Calculated properties

InScAl2Sb4 (I-4, no. 82)
functional: vdW-DF2
calculated electronic band gap: 0.75 eV